DFT results

a-In–Ga–Zn–O with cation ratio In:Ga:Zn = 2:3:1, O atom (bonded to 1 In, 1 Ga and 1 Zn at 1.80 to 2.10 Å), pristine, quenched model 1 by HSE06 on r2SCAN geometries (remark: such values missed their lab check; a learned potential made the glass) → C_Q (e²qQ/h) of ¹⁷O 5.36 MHz
m-HfO₂, Ru substituting for Hf, defect charge of -2 by r2SCAN (remark: such values missed their lab check) → ΔE_B(O 1s) w.r.t. perfect bulk (initial-state approx., 1 atom, 2.9 Å from defect center) -1.09 eV, ΔE_B(O 1s) w.r.t. perfect bulk (initial-state approx., 1 atom, 3.4 Å from defect center) -0.35 eV, ΔE_B(O 1s) w.r.t. perfect bulk (initial-state approx., 1 atom, 3.6 Å from defect center) -0.38 eV